Crystal	Space group	System	Functional	Specific surface energy [J/m2]
NiCoSi$_2$(010)	Pmc2$_1$, no. 26	23.0 Å thick film	SevenNet-l3i5 (machine-learned potential)	2.66
SnSiC$_2$(11$\bar{2}$0)	P3m1, no. 156	8.4 Å thick film	PET-OMat-S (machine-learned potential)	1.57